According to RPBE, a single Sn adatom on Ta(100) (remark: the same calculation in r2SCAN+rVV10 missed its lab check on barriers) has a minimum activation energy for surface diffusion by hopping of 1.481 eV and an activation energy for adatom exchange with a surface atom of 2.025 eV.